Calculated properties

Calculations on a monovacancy neighboring Bi at a substitutional site (V_Si–Bi_Si) in Si (most stable geometry for each charge state) with DD-r2SCAN (remark: the spin is unsure) yield a (0/-) acceptor level above the valence band of 0.78 eV, a rate of change with pressure of ET − EV for the (0/-1) level of -22 meV/GPa and a rate of change with pressure of EC − ET for the (0/-1) level of 5 meV/GPa.
With DD-r2SCAN, we obtain for Pb on Ga's site in beta-Ga2O3 (space group C2/m) (on the Ga site with 6 O neighbours at a mean 2.00 Å, net spin 0 μB at charge +1 and 1 μB at charge 0) (remark: one charge is never the lowest (negative U)) a (+/0) donor level above the valence band of 4.15 eV and a (+/0) donor level below the conduction band of 1.39 eV.
Calculations on interstitial N in 3C-SiC (space group F-43m) (net spin 0 μB at charge +1 and 1 μB at charge 0) with DD-r2SCAN (remark: the spin is unsure; a lower electronic state was found) yield a (+/0) donor level above the valence band of 1.14 eV and a (+/0) donor level below the conduction band of 1.46 eV.
With DD-RSH-CAM, we obtain for a Ti interstitial defect (Tiᵢ) in HfZrO₄ (space group No. 2) (ordered alloy) (remark: a lower state may be missing; less sure for a partly filled d or f shell; a charge may not be stable; this method missed its lab check) a (0/-) acceptor level above the valence band of 5.66 eV and a (0/-) acceptor level below the conduction band of 0.87 eV.